DFT results

Ca2AuO2Br (R-3m); LDA; lowest optical-branch frequency at the BZ center (negative for an imaginary mode) 76.70 cm-1